Simulation summary

At the RPA@PBEsol level, Rh₂TaMg (Fm3̄m, #225) (remark: doubtful: it includes the strain energy of another functional's geometry) shows a heat of formation of -0.57 eV per atom.